Simulation summary

| Formula | Symmetry | System | Functional | Remark | Result | experiment |
|---|---|---|---|---|---|---|
| In6GaAlN8 | P3m1 | -3% uniaxial strain along [0001] | DFT (PBEsol) | - | hole mass (harmonic mean over directions) 0.174 m_e; energy relative to the unstrained cell 8.431 meV/atom; uniaxial stress, positive in tension -6.040 GPa | - |
| rock-salt zinc oxide | - | - | WC | - | hole mass (harmonic mean over directions) 0.732 m_e | ZnO (wurtzite, P63mc): hole mass = 0.59 m_e |
| Ga₃InSe₃S | P3m1, no. 156 | +1% uniaxial strain along [0001] | PBE+D3(BJ) | - | hole mass (harmonic mean over directions) 0.257 m_e | - |
| alpha-cristobalite silica | - | +2% uniaxial strain along [110], other dimensions held | DFT (PBE) | - | hole mass (harmonic mean over directions) 1.899 m_e | - |
| defect chalcopyrite mercury gallium selenide | I-4, no. 82 | +1% biaxial strain in the (001) plane | r2SCAN meta-GGA | - | hole mass (harmonic mean over directions) 0.301 m_e; energy relative to the unstrained cell 0.598 meV/atom; mean in-plane stress, positive in tension 0.412 GPa | - |
| Na2LiAlH6 | Fm-3m | -2% uniaxial strain along [110] | DFT (PBE) | doubtful | hole mass (harmonic mean over directions) 0.626 m_e | - |
| BaCaZr₂O₆ (barium calcium zirconium oxide) | Amm2, no. 38 | - | BLYP | doubtful | hole mass (harmonic mean over directions) 1.892 m_e | - |
| Pb₂ZrSnO₆ (lead zirconium tin oxide) | P4/mmm, no. 123 | - | DFT (PBE) | doubtful | hole mass (harmonic mean over directions) 1.655 m_e | - |